Simulation summary

1. SrPtH2 [R-3m]: DFT-HSE06 computed band gap 1.85 eV